r²SCAN gives TiNbFe4 (F-43m, #216) an imaginary part of the dielectric constant due to interband transitions at 0.5 eV of 56, an imaginary part of the dielectric constant due to interband transitions at 0.75 eV of 41, an imaginary part of the dielectric constant due to interband transitions at 1 eV of 40, an imaginary part of the dielectric constant due to interband transitions at 1.25 eV of 38, an imaginary part of the dielectric constant due to interband transitions at 1.5 eV of 35 and an imaginary part of the dielectric constant due to interband transitions at 2 eV of 29.